crystal	symmetry	system	theory	remark	result
ordered In0.25Ga0.75As0.25Sb0.75	No. 160	-	HSE06 hybrid DFT	without LO-TO splitting	top optical phonon 251 cm-1
WSiC2	No. 31	-	r2SCAN meta-GGA	-	volume 11.6 Å³/atom
PbHgSe2	No. 115	(110) in-plane biaxial strain of +2%	DFT (PBEsol)	-	volume 33.7 Å³/atom
V2TiC	No. 63	-	HSE06 hybrid DFT	without LO-TO splitting	top optical phonon 565 cm-1
ThCr2Si2-type SrCo2Si2	I4/mmm	-	DFT (PBEsol)	without LO-TO splitting	top optical phonon 398 cm-1
AgAlB4	P6/mmm	-	TM	-	density of states within about 0.2 eV of the Fermi level 0.143 states/eV per atom
WO2	Fm-3m	+0.5% biaxial strain in the (001) plane	HSE06 hybrid DFT	-	density of states within about 0.2 eV of the Fermi level 0.578 states/eV per atom; mean Fermi velocity 2.125 10⁵ m/s; energy relative to the unstrained cell -31.60 meV/atom; mean in-plane stress, positive in tension -12.03 GPa
wolframite-type NiMoO4	P2/c	+1% biaxial strain in the (010) plane	MACE-MPA-0 (machine-learned potential)	not the ground state	volume 11.2 Å³/atom